Simulation summary

Task: estimate the r2SCAN+rVV10 result for Tl2BaI4 (I4/mmm, tetragonal).
Answer: net magnetization 0.0 μ_B/atom

Task: estimate the r2SCAN result for NaCu2S2 (R3m, rhombohedral).
Answer: net magnetization 0.0 μ_B/atom

Q: What does r2SCAN+rVV10 give for KBr2Cl (C2/m, monoclinic)?
A: The net magnetization is 0.0 μ_B/atom.

Task: estimate the PBE result for TiTcP (Pnma).
Answer: net magnetization 0.0 μ_B/atom

Q: What does PBEsol give for Mg2Pt5Zn3 (Pmmm, orthorhombic)?
A: The net magnetization is 0.0 μ_B/atom.

Task: estimate the r2SCAN+rVV10 result for GaAlBiSb (R3m, rhombohedral).
Answer: net magnetization 0.0 μ_B/atom

Q: What does r2SCAN give for NaTmTl2 (Fm-3m, cubic) (remark: 4f moments left out)?
A: The net magnetization is 0.0 μ_B/atom.

Q: What does r2SCAN give for MgCl2 (magnesium chloride) (Pnma, orthorhombic)?
A: The net magnetization is 0.0 μ_B/atom.